| Crystal | Space group | Theory | Calculated E$_{g}$^dir [eV] |
|---|---|---|---|
| Sb3S2Cl5 | I-43m | hybrid DFT (HSE06) | 2.94 |